When the Hf–Si complex (Hf_Al–Si_Al) in w-AlN (charge +1, spin 1/2, about C1 symmetry, nucleus: Al with 4 N at 1.87 to 1.90 Å, 3.03 Å from the atom with the most spin) is calculated with r2SCAN on HSE06 geometries (remark: sensitive to the k-mesh), the ²⁷Al quadrupolar coupling constant is -3.58 MHz and the N↑ − N↓ in the atom's Voronoi cell is 0.015 electrons.

We ran HSE06 hybrid DFT on the N–Y complex (N_O–Y_Al) in alpha-Al₂O₃ (charge 0, spin 1/2, about C1 symmetry, nucleus: Al with 5 O at 1.83 to 1.99 Å and 1 N at 1.92 Å, 1.92 Å from the atom with the most spin) (remark: the sign means little, as η is near 1) and found that its ²⁷Al quadrupolar coupling constant is 4.29 MHz and its η is 0.97.